- Ni9Si in Cmmm: r²SCAN crystallographic density Dx 8.80 g/cm^3, energy above the convex hull of competing phases 22 meV per atom, cohesive energy Ec 4.81 eV atom⁻¹, DOS(EF) 1.01 per eV per atom
- (0001)-oriented hexagonal lanthanum sesquioxide surface: r²SCAN (remark: on (0001), next to La and O) r2SCAN activation energy for H2 dissociation from the gas phase 0.81 eV, activation barrier Ea for H2(ads) dissociation calculated with the r2SCAN functional 0.87 eV, H2 dissociation TS energy (r2SCAN) 0.81 eV, E_ads(dissociated H2, adjacent fragments, r2SCAN) 0.69 eV